Calculations on La₂Ni₃RuSi₄ [P-4m2, no. 115] with r²SCAN yield an orbital-resolved DOS at E_F for La 5d (eV⁻¹ per La atom) of 0.56, an orbital-resolved DOS at E_F for La 4f (eV⁻¹ per La atom) of 0.056, an orbital-resolved DOS at E_F for Ni 3d (eV⁻¹ per Ni atom) of 0.29, an orbital-resolved DOS at E_F for Ru 4d (eV⁻¹ per Ru atom) of 0.58 and an orbital-resolved DOS at E_F for Si 3p (eV⁻¹ per Si atom) of 0.26. Calculations on Y₂Fe₉Al₈ [R-3m, no. 166] with r²SCAN yield an orbital-resolved DOS at E_F for Y 4d (eV⁻¹ per Y atom) of 0.25, an orbital-resolved DOS at E_F for Fe 3d (eV⁻¹ per Fe atom) of 0.50 and an orbital-resolved DOS at E_F for Al 3p (eV⁻¹ per Al atom) of 0.19. With r²SCAN, we obtain for Sc₂HfZrAs₄ [P2/m, no. 10] an orbital-resolved DOS at E_F for Sc 3d (eV⁻¹ per Sc atom) of 0.48, an orbital-resolved DOS at E_F for Hf 5d (eV⁻¹ per Hf atom) of 0.76, an orbital-resolved DOS at E_F for Zr 4d (eV⁻¹ per Zr atom) of 1.04, an orbital-resolved DOS at E_F for As 4s (eV⁻¹ per As atom) of 0.007 and an orbital-resolved DOS at E_F for As 4p (eV⁻¹ per As atom) of 0.11. With r²SCAN, we obtain for LiBaAgAs₂ [I-4m2, no. 119] an orbital-resolved DOS at E_F for Ba 5d (eV⁻¹ per Ba atom) of 0.11, an orbital-resolved DOS at E_F for Ag 4d (eV⁻¹ per Ag atom) of 0.029, an orbital-resolved DOS at E_F for As 4s (eV⁻¹ per As atom) of 0.018 and an orbital-resolved DOS at E_F for As 4p (eV⁻¹ per As atom) of 0.15. With r²SCAN, we obtain for CrCuGa₂ [P4/mmm, no. 123] an orbital-resolved DOS at E_F for Cr 3d (eV⁻¹ per Cr atom) of 0.64, an orbital-resolved DOS at E_F for Cu 3d (eV⁻¹ per Cu atom) of 0.10, an orbital-resolved DOS at E_F for Ga 4s (eV⁻¹ per Ga atom) of 0.038 and an orbital-resolved DOS at E_F for Ga 4p (eV⁻¹ per Ga atom) of 0.22. With r²SCAN, we obtain for La₄Ni₃Rh [Pmm2, no. 25] an orbital-resolved DOS at E_F for La 5d (eV⁻¹ per La atom) of 0.78, an orbital-resolved DOS at E_F for La 4f (eV⁻¹ per La atom) of 0.073, an orbital-resolved DOS at E_F for Ni 3d (eV⁻¹ per Ni atom) of 0.29 and an orbital-resolved DOS at E_F for Rh 4d (eV⁻¹ per Rh atom) of 0.21. With r2SCAN+rVV10, we obtain for Ba₃SnN [P6₃/mmc, no. 194] an orbital-resolved DOS at E_F for Ba 5d (eV⁻¹ per Ba atom) of 0.28, an orbital-resolved DOS at E_F for Sn 5s (eV⁻¹ per Sn atom) of 0.010, an orbital-resolved DOS at E_F for Sn 5p (eV⁻¹ per Sn atom) of 1.92 and an orbital-resolved DOS at E_F for N 2p (eV⁻¹ per N atom) of 0.25. With r²SCAN, we obtain for RuIrGa2 [Fm-3m] an orbital-resolved DOS at E_F for Ru 4d (eV⁻¹ per Ru atom) of 0.45, an orbital-resolved DOS at E_F for Ir 5d (eV⁻¹ per Ir atom) of 0.22, an orbital-resolved DOS at E_F for Ga 4s (eV⁻¹ per Ga atom) of 0.025 and an orbital-resolved DOS at E_F for Ga 4p (eV⁻¹ per Ga atom) of 0.094. Calculations on Pd6Cu2Zn [C2/m] with r²SCAN yield an orbital-resolved DOS at E_F for Pd 4d (eV⁻¹ per Pd atom) of 0.82, an orbital-resolved DOS at E_F for Cu 3d (eV⁻¹ per Cu atom) of 0.25 and an orbital-resolved DOS at E_F for Zn 3d (eV⁻¹ per Zn atom) of 0.006. With r²SCAN, we obtain for Sr₂NiCu₃Sb₄ [P-4m2, no. 115] an orbital-resolved DOS at E_F for Sr 4d (eV⁻¹ per Sr atom) of 0.27, an orbital-resolved DOS at E_F for Ni 3d (eV⁻¹ per Ni atom) of 1.02, an orbital-resolved DOS at E_F for Cu 3d (eV⁻¹ per Cu atom) of 0.12, an orbital-resolved DOS at E_F for Sb 5s (eV⁻¹ per Sb atom) of 0.036 and an orbital-resolved DOS at E_F for Sb 5p (eV⁻¹ per Sb atom) of 0.46. With r²SCAN, we obtain for Sr₂Pd₃AgAs₄ [P-4m2, no. 115] an orbital-resolved DOS at E_F for Sr 4d (eV⁻¹ per Sr atom) of 0.18, an orbital-resolved DOS at E_F for Pd 4d (eV⁻¹ per Pd atom) of 0.26, an orbital-resolved DOS at E_F for Ag 4d (eV⁻¹ per Ag atom) of 0.082, an orbital-resolved DOS at E_F for As 4s (eV⁻¹ per As atom) of 0.031 and an orbital-resolved DOS at E_F for As 4p (eV⁻¹ per As atom) of 0.36. Calculations on SrLa2Te3 [P-3m1] with r2SCAN+rVV10 yield an orbital-resolved DOS at E_F for Sr 4d (eV⁻¹ per Sr atom) of 0.24, an orbital-resolved DOS at E_F for La 5d (eV⁻¹ per La atom) of 0.87, an orbital-resolved DOS at E_F for La 4f (eV⁻¹ per La atom) of 0.20, an orbital-resolved DOS at E_F for Te 5s (eV⁻¹ per Te atom) of 0.002 and an orbital-resolved DOS at E_F for Te 5p (eV⁻¹ per Te atom) of 0.042. Calculations on ScMgPdCu [F-43m, no. 216] with r²SCAN yield an orbital-resolved DOS at E_F for Sc 3d (eV⁻¹ per Sc atom) of 1.15, an orbital-resolved DOS at E_F for Pd 4d (eV⁻¹ per Pd atom) of 0.16 and an orbital-resolved DOS at E_F for Cu 3d (eV⁻¹ per Cu atom) of 0.089. With r²SCAN, we obtain for SrNi₂As₂ [I4/mmm, no. 139] an orbital-resolved DOS at E_F for Sr 4d (eV⁻¹ per Sr atom) of 0.39, an orbital-resolved DOS at E_F for Ni 3d (eV⁻¹ per Ni atom) of 0.78, an orbital-resolved DOS at E_F for As 4s (eV⁻¹ per As atom) of 0.032 and an orbital-resolved DOS at E_F for As 4p (eV⁻¹ per As atom) of 0.49. Calculations on CaPt₆Ga₄ [P-6m2, no. 187] with r²SCAN yield an orbital-resolved DOS at E_F for Ca 3d (eV⁻¹ per Ca atom) of 0.27, an orbital-resolved DOS at E_F for Pt 5d (eV⁻¹ per Pt atom) of 0.25, an orbital-resolved DOS at E_F for Ga 4s (eV⁻¹ per Ga atom) of 0.069 and an orbital-resolved DOS at E_F for Ga 4p (eV⁻¹ per Ga atom) of 0.25. With r²SCAN, we obtain for SrRhAg [Imma, no. 74] an orbital-resolved DOS at E_F for Sr 4d (eV⁻¹ per Sr atom) of 0.31, an orbital-resolved DOS at E_F for Rh 4d (eV⁻¹ per Rh atom) of 1.22 and an orbital-resolved DOS at E_F for Ag 4d (eV⁻¹ per Ag atom) of 0.10. With r²SCAN, we obtain for HfIr₂Al₃ [Pmc2₁, no. 26] an orbital-resolved DOS at E_F for Hf 5d (eV⁻¹ per Hf atom) of 0.51, an orbital-resolved DOS at E_F for Ir 5d (eV⁻¹ per Ir atom) of 0.24 and an orbital-resolved DOS at E_F for Al 3p (eV⁻¹ per Al atom) of 0.24. Calculations on CoRuIr6 [P4/mmm] with r²SCAN yield an orbital-resolved DOS at E_F for Co 3d (eV⁻¹ per Co atom) of 0.93, an orbital-resolved DOS at E_F for Ru 4d (eV⁻¹ per Ru atom) of 0.80 and an orbital-resolved DOS at E_F for Ir 5d (eV⁻¹ per Ir atom) of 0.65. Calculations on Y₂IrPt₃Ge₄ [P-4m2, no. 115] with r²SCAN yield an orbital-resolved DOS at E_F for Y 4d (eV⁻¹ per Y atom) of 0.73, an orbital-resolved DOS at E_F for Ir 5d (eV⁻¹ per Ir atom) of 0.44, an orbital-resolved DOS at E_F for Pt 5d (eV⁻¹ per Pt atom) of 0.23, an orbital-resolved DOS at E_F for Ge 4s (eV⁻¹ per Ge atom) of 0.065 and an orbital-resolved DOS at E_F for Ge 4p (eV⁻¹ per Ge atom) of 0.30. Calculations on ZrTi [Amm2, no. 38] with r²SCAN yield an orbital-resolved DOS at E_F for Zr 4d (eV⁻¹ per Zr atom) of 0.70 and an orbital-resolved DOS at E_F for Ti 3d (eV⁻¹ per Ti atom) of 0.77. With r²SCAN, we obtain for Gd₄Ni₁₃C₄ [Cmmm, no. 65] an orbital-resolved DOS at E_F for Gd 5d (eV⁻¹ per Gd atom) of 0.21, an orbital-resolved DOS at E_F for Gd 4f (eV⁻¹ per Gd atom) of 0.014, an orbital-resolved DOS at E_F for Ni 3d (eV⁻¹ per Ni atom) of 0.43 and an orbital-resolved DOS at E_F for C 2p (eV⁻¹ per C atom) of 0.20. Calculations on CrPt₁₂Ga₃ [P4/mmm, no. 123] with r²SCAN yield an orbital-resolved DOS at E_F for Cr 3d (eV⁻¹ per Cr atom) of 2.70, an orbital-resolved DOS at E_F for Pt 5d (eV⁻¹ per Pt atom) of 0.89, an orbital-resolved DOS at E_F for Ga 4s (eV⁻¹ per Ga atom) of 0.049 and an orbital-resolved DOS at E_F for Ga 4p (eV⁻¹ per Ga atom) of 0.085. Calculations on V₅FeRu₆ [Cmmm, no. 65] with r²SCAN yield an orbital-resolved DOS at E_F for V 3d (eV⁻¹ per V atom) of 1.28, an orbital-resolved DOS at E_F for Fe 3d (eV⁻¹ per Fe atom) of 1.08 and an orbital-resolved DOS at E_F for Ru 4d (eV⁻¹ per Ru atom) of 0.43. Calculations on La₂MgAl₃ [P6₃/mmc, no. 194] with r²SCAN yield an orbital-resolved DOS at E_F for La 5d (eV⁻¹ per La atom) of 0.74, an orbital-resolved DOS at E_F for La 4f (eV⁻¹ per La atom) of 0.086 and an orbital-resolved DOS at E_F for Al 3p (eV⁻¹ per Al atom) of 0.26.